DFT results

the reaction HF* → F* + H* on Si-terminated tetragonal MoSi2(112) by optB88-vdW//rev-vdW-DF2 (remark: the same calculation in rev-vdW-DF2 missed its lab check; the surface itself rearranges) => activation energy from the adsorbed reactant 0.38 eV, transition-state level on the energy profile, with the gas-phase reactant as zero 0.10 eV
reaction Si(CH3)2(N(C(CH3)(NCH3))(CH3))* → Si(CH3)(N(C(CH3)(NCH3))(CH3))* + CH3* on Ir(111) by optB88-vdW//rev-vdW-DF2 (remark: the same calculation in rev-vdW-DF2 missed its lab check; only an estimate, as no saddle converged) => activation energy from the adsorbed reactant 0.56 eV
Ta(NH)Cl₂_ads → Ta(HCl)NCl_ads on TaN(101̄1) (ε phase, N surface termination) by r²SCAN+rVV10//rev-vdW-DF2 (remark: the same calculation in rev-vdW-DF2 missed its lab check; only an estimate, as no saddle converged; further bonds break past the saddle) => activation energy from the adsorbed reactant 2.74 eV
MoO₂I₂(a) → MoO₂I(a) + I(a) on the Mo(110) surface with a preadsorbed boron density of 23.2 atoms/nm², 1.12 nm² cell by rev-vdW-DF2 (remark: this method missed its lab check on clean surfaces' barriers; the path may rise further; only an estimate, as no saddle converged) => activation energy from the adsorbed reactant 0.12 eV, transition-state level on the energy profile, with the gas-phase reactant as zero -1.48 eV
surface reaction CpH_ads → Cp_ads + H_ads on NiSi₂(111) with Si termination by RPBE//rev-vdW-DF2 => activation energy from the adsorbed reactant 1.17 eV, transition-state level on the energy profile, with the gas-phase reactant as zero 0.72 eV
reaction NiCp(NO)* → Ni(Cp)* + NO* on Ni/Si-terminated NiSi(010) (axes b < a < c) by optB88-vdW//rev-vdW-DF2 (remark: the same calculation in rev-vdW-DF2 missed its lab check) => activation energy from the adsorbed reactant 0.28 eV, transition-state level on the energy profile, with the gas-phase reactant as zero -2.65 eV
elementary step CHCHCHCCCO* + * → CHCHCHCC* + CO* on Ru(101̄1) by rev-vdW-DF2 (remark: this method missed its lab check) => activation energy from the adsorbed reactant 0.37 eV
Co(CO)₂* dissociation into Co(CO)* and CO* on the Al/Co-terminated CoAl(110) surface by rev-vdW-DF2 (remark: this method missed its lab check) => activation energy from the adsorbed reactant 0.57 eV
reaction Mo(N(CH3)2)2(NH2)* → Mo(HN(CH3)2)(N(CH3)2)(NH)* on Mo/N-terminated β-Mo2N(001) by rev-vdW-DF2 (remark: this method missed its lab check) => activation energy from the adsorbed reactant 1.12 eV
the reaction Hf(N(CH3)2)2(NH2)* → Hf(N(CH3)2)2* + NH2* on Hf/N-terminated HfN(100) by RPBE//rev-vdW-DF2 (remark: the program warned about an electronic state) => activation energy from the adsorbed reactant 0.77 eV
conversion of cyclo[CH(SiI)CHCHCHCH]* to cyclo[CH(Si)CHCHCHCH]* + I* over RhSi(011) (MnP prototype, Si-terminated, axes b < a < c) by rev-vdW-DF2 (remark: this method missed its lab check; the saddle has no imaginary mode on a rigid slab) => activation energy from the adsorbed reactant 0.46 eV
CH₃CH₂CH₂* → CH₃CH₂CH* + H* on the Si/Ti-terminated C54-TiSi₂(131) surface (lattice parameters a < b < c) by RPBE//rev-vdW-DF2 => activation energy from the adsorbed reactant 0.85 eV
decomposition of chemisorbed or physisorbed SiH₂I₂ to surface-bound SiHI₂ and H on Co/Si-terminated CoSi(100) by optB88-vdW//rev-vdW-DF2 (remark: the same calculation in rev-vdW-DF2 missed its lab check; an adsorbate has partly split; it probably has a faster way to split; an earlier saddle may be higher) => activation energy from the adsorbed reactant 0.56 eV
elementary step Rh(CH₃C(O)CC(CH₃)O)* ⟶ Rh* + CH₃C(O)CC(CH₃)O* on Al/Rh-terminated RhAl(110) by optB88-vdW//rev-vdW-DF2 (remark: the same calculation in rev-vdW-DF2 missed its lab check) => activation energy from the adsorbed reactant 0.09 eV
the reaction SiCH3* → CH3* + Si* on Ni(111) by optB88-vdW//rev-vdW-DF2 (remark: the same calculation in rev-vdW-DF2 missed its lab check) => activation energy from the adsorbed reactant 1.39 eV
PtF₅(ads) → PtF₄(ads) + F(ads) on Si-terminated PtSi(011) (axes b < a < c) by rev-vdW-DF2 (remark: this method missed its lab check; the path may rise further; only an estimate, as no saddle converged; further bonds break past the saddle; the top lies below the separated reactants or products) => activation energy from the adsorbed reactant -0.01 eV
the reaction PF2O* → PF2* + O* on Pt(111) by RPBE//rev-vdW-DF2 => activation energy from the adsorbed reactant 2.23 eV
reaction Cu(hfac)(cod)* → Cu(CF3C(O)CC(CF3)O)(cod)* + H* on Cu(111), cod: 1,5-cyclooctadiene, hfac: hexafluoroacetylacetonate by RPBE//rev-vdW-DF2 (remark: only an estimate, as no saddle converged; the reactant is unbound in this method, so this means little) => activation energy from the adsorbed reactant 2.05 eV
the reaction AlH2(acac)* → AlH(acac)* + H* on Al/Ir-terminated IrAl(110), acac: acetylacetonate by optB88-vdW//rev-vdW-DF2 (remark: the same calculation in rev-vdW-DF2 missed its lab check; a bond is so stretched that an adsorbate may be little more than its pieces) => activation energy from the adsorbed reactant 0.18 eV
RhCl₂* → RhCl* + Cl* on Rh(211) precovered with 3.7 Cl/nm², 1.07 nm² cell by r²SCAN+rVV10//rev-vdW-DF2 (remark: the same calculation in rev-vdW-DF2 missed its lab check on clean surfaces' barriers; the slab's lower magnetic state isn't used) => activation energy from the adsorbed reactant 0.27 eV, reverse barrier height, E_b,rev, from products at infinite separation on the surface 0.29 eV, change in apparent activation energy relative to the clean surface, both measured from the gas phase 0.71 eV
CNH₂(ads) → CNH(ads) + H(ads) on Si-terminated IrSi(011) (axes b < a < c) by optB88-vdW//rev-vdW-DF2 (remark: the same calculation in rev-vdW-DF2 missed its lab check) => activation energy from the adsorbed reactant 1.24 eV
cyclo[CCCHCHCH]* → CCHCHCHC* on the Al-terminated (110) slab of Al₃Ta by r²SCAN+rVV10//rev-vdW-DF2 (remark: the same calculation in rev-vdW-DF2 missed its lab check) => activation energy from the adsorbed reactant 0.81 eV
reaction Sc(N(CH3)2)2* → Sc(CH3NCH2)(N(CH3)2)* + H* on Al/Sc-terminated Al3Sc(111) by RPBE//rev-vdW-DF2 => activation energy from the adsorbed reactant 0.94 eV
dissociation of adsorbed CH₂CH into adsorbed CH₂ and CH on the Si-terminated NbSi₂(101̄2) surface by RPBE//rev-vdW-DF2 (remark: the barrier may be far too high, as the path may not begin at the reactant's lowest pose) => activation energy from the adsorbed reactant 0.90 eV
the reaction WO2F* → WO2* + F* on Si-terminated tetragonal WSi2(112) by rev-vdW-DF2 (remark: this method missed its lab check) => activation energy from the adsorbed reactant 0.51 eV
the reaction CH2CNCH2* → CH2NC* + CH2* on Si-terminated CoSi2(111) by rev-vdW-DF2 (remark: this method missed its lab check) => activation energy from the adsorbed reactant 0.67 eV
the reaction Ti(CH3C(CH3)O)* → Ti* + CH3C(CH3)O* on Al-terminated Al3Ti(110) by optB88-vdW//rev-vdW-DF2 (remark: the same calculation in rev-vdW-DF2 missed its lab check) => activation energy from the adsorbed reactant 1.39 eV
CH* → C* + H* on the Si-terminated (110) surface of Mo₃Si by rev-vdW-DF2 (remark: this method missed its lab check) => activation energy from the adsorbed reactant 1.30 eV
dissociation of adsorbed RuCl(CO) into adsorbed RuCl and CO on the Al-terminated RuAl(100) surface by r²SCAN+rVV10//rev-vdW-DF2 (remark: the same calculation in rev-vdW-DF2 missed its lab check) => activation energy from the adsorbed reactant 1.68 eV
decomposition of chemisorbed or physisorbed Ni(CH₂CHCH₂)₂ to surface-bound Ni(CH₂CHCH₂)(CH₂CHCH) and H on Al/Ni-terminated NiAl(110) by optB88-vdW//rev-vdW-DF2 (remark: the same calculation in rev-vdW-DF2 missed its lab check) => activation energy from the adsorbed reactant 0.77 eV, transition-state level on the energy profile, with the gas-phase reactant as zero -0.22 eV
reaction CH₃CH(CH₂)CH₃(a) → CH₃C(CH₂)CH₃(a) + H(a) on Al-terminated γ-TiAl(110) by r²SCAN+rVV10//rev-vdW-DF2 (remark: the same calculation in rev-vdW-DF2 missed its lab check; the slab's lower magnetic state isn't used) => activation energy from the adsorbed reactant 0.90 eV